{"compound": "titanium disilicide", "space_group": "Cmcm", "system": "Au diffusion via vacancies, substituting for Si, with an Si vacancy partner, cell setting a < c < b", "method": "PBEsol on r²SCAN geometries", "remark": "not checked against measurements; activation energies built on it missed their lab check", "Em in the (010) plane [eV]": 1.00, "upper bound on the 3D migration barrier [eV]": 2.34, "maximum saddle-point energy of the dopant-moving jumps, with the lowest dopant–vacancy pair as zero [eV]": 1.00}